BaLaF5 (space group Cm) by r2SCAN => formation energy -4.36 eV per atom
Ga2Sr3N4 (space group No. 15) by r2SCAN => volume 15.7 Å³ per atom
anti-litharge copper iodide, temperature: 300, bands: hse06, doping: 19 by Boltzmann transport with scattering in proportion to the density of states (r2SCAN's bands fitted to HSE06's, with spin-orbit coupling) => Seebeck coefficient with 10¹⁹ electrons per cm³ at 300 K, with scattering in proportion to the density of states -91 μV/K, Seebeck coefficient with 10¹⁹ holes per cm³ at 300 K, with scattering in proportion to the density of states 142 μV/K
FeBe3 (space group P63/mmc) by r2SCAN => largest atomic moment 1.92 μB, magnetisation 0.61 T, size of the spin polarisation at Fermi level 39 %, lead of parallel spins over the best other order 39.7 meV per magnetic atom